DFT results

InGaZnO4 in the R3m structure with 11.1% Mg occupancy of the Zn positions (dopant density 1.4×10²¹ cm⁻³) (crystalline, separate Ga and Zn layers, periodic dopants (q = 0), undoped r2SCAN cell, w/o SOC) was studied in LAK on r²SCAN geometries (remark: not checked against measurements), where its scattering potential of the dopant for conduction electrons (product of cell volume and r.m.s. matrix element, wave vector change 0.73 Å⁻¹, 1.51 eV from the band edge) equals 15 eV Å³.

Within DFT-HSE06, Ru on Cd's site in wurtzite CdS (P63mc) is found to have a closest ruthenium–sulfur distance, charge state +2 of 2.24 Å, a distance of the Ru atom from the lattice site, charge +2 of 0.02 Å, a closest ruthenium–sulfur distance, charge state 0 of 2.45 Å and a distance of the Ru atom from the lattice site, charge 0 of 0.02 Å.

Within rev-vdW-DF2, *CCOH → *CCO + *H over Rh(211) is found to have an O-H bond length in the transition state (breaking bond) of 1.42 Å, an absolute value of the transition-state imaginary frequency, frozen slab of 1205 cm-1, a q_Bader(ads) at the TS of -0.51 e and a change in forward activation energy on including zero-point energy of -0.21 eV.

Within DFT-PBEsol, Mo1 Si2 (I4/mmm) (C11b crystal, stretched in the [101] direction, cell otherwise free to relax) (remark: not checked against measurements; in r2SCAN an instability sets in before the peak) is found to have an engineering tensile strain at peak stress of 15 %.

Within transition-state theory on r²SCAN+rVV10, the reaction Ti(NMe2)4 → Ti(NMe2)3* + NMe2* (Ti(NMe2)4 = tetrakis(dimethylamido)titanium) on Co(0001) (clean surface) (lateral cell area 0.84 nm², under 10 Pa of gas) (remark: this method missed its lab check on sticking probabilities; crowded by its periodic images; the saddle may be that of another motion) is found to have a log10 of the pre-exponential factor for the reaction from the adsorbed state in s⁻¹ at 250 °C of 12.7 and a common logarithm of the forward reaction rate coefficient (per second, from the adsorbed state) at 250 °C of 7.5.

A Cu-for-Ga substitution in wurtzite GaN (most favourable atomic arrangement for each defect charge) was studied in DFT-r2SCAN (remark: not checked against measurements), where its (0/1-) CTL above the VBM equals 0.97 eV, its pressure coefficient of the energy separation from the VBM up to the (0/-1) level equals 6 meV/GPa and its d(E_C − E_T)/dp, 0/-1 level equals 29 meV/GPa.

Within r²SCAN-D4//ωB97X-D3(BJ), the gas-phase ion-pair formation e⁻ + NHiPr → NiPr⁺ (rearranged) + H⁻ + e⁻ (parent molecule: isopropylaminyl radical) (remark: not checked against measurements) is found to have a 0 K thermochemical threshold energy of 9.20 eV.

Within r²SCAN+rVV10, a shorted capacitor of tetragonal (P4mm) PbTiO3 (001) between Ir(001) electrodes (17 cation planes thick, ending in TiO2, fcc Ir strained to fit the film, abrupt single-domain model, at the interface that the polarization points toward) (remark: not checked against measurements) is found to have a number of contacts per unit area between film O and electrode Ir atoms of 13.3 per nm², a length of the shortest contact between oxygen in the film and iridium in the electrode of 2.14 Å, a mean separation of film O and electrode Ir atoms in contact across the interface of 2.14 Å, a number of contacts per unit area between film Ti and electrode Ir atoms of 26.6 per nm², a length of the shortest contact between titanium in the film and iridium in the electrode of 2.72 Å and a mean separation of film Ti and electrode Ir atoms in contact across the interface of 2.72 Å.

Within HSE06 on r²SCAN geometries, an O atom (bonded to 1 In and 3 Zn; 3.60 Å from the defect) at an O vacancy holding one H (charge -1; as H on metal; the missing O was bonded to 2 In and 2 Zn; nearest metals Ga at 1.6 Å, In at 1.6 Å, Zn at 2.1 Å, Ga at 3.2 Å and Zn at 3.4 Å) in amorphous In-Ga-Zn-O (In:Ga:Zn = 3:1:1) (remark: such values missed their lab check; a learned potential made the glass; it may ionize in a larger cell; metals trap two of the electrons, and in HSE06 such forms are almost never as stable as charge +1; the sign means little, as η is near 1) is found to have a C_Q(¹⁷O) of -0.92 MHz.

Within r²SCAN+rVV10//rev-vdW-DF2, the conversion of PtCl* + H* to Pt* + HCl* on the Si termination of PtSi(011) (cell axes b < a < c) (remark: the same calculation in rev-vdW-DF2 missed its lab check; only an estimate, as no saddle converged) is found to have a transition-state energy relative to the separately adsorbed reactants of 2.04 eV.

The reaction O-H* + HfI4 → O-HfI3* + HI (first ligand exchange) on hydroxylated monoclinic HfO2(-111), with 2.3 terminal OH and 2.3 bridging OH per nm² (1.31 nm² cell) was studied in RPBE//r²SCAN+rVV10 (remark: r2SCAN+rVV10 missed its lab check on barriers; a higher saddle may lie on the way; a lower path may exist; other bonds change too), where its barrier height referenced to the adsorbed state equals 0.54 eV and its energetic span of the reaction path, desorption included (largest rise from any state to a later one) equals 0.54 eV.

Within a collision-limit estimate on r²SCAN-D4//PBE0-D3(BJ), the gas-phase reaction W(NEt2)5 → W(NEt2)4 + NEt2 (remark: not checked against measurements) is found to have a maximum possible log10 k∞ at 200 °C, k∞ in s⁻¹ of 4.0, a maximum possible log10 k∞ at 300 °C, k∞ in s⁻¹ of 7.0 and a maximum possible log10 k∞ at 400 °C, k∞ in s⁻¹ of 9.1.